With DFT (HSE06), we obtain for K₂NiFeO₄ (I4̄, no. 82) (start: HSE06) a HSE06 generalized Kohn–Sham gap underlying the G₀W₀ calculation of 2.87 eV.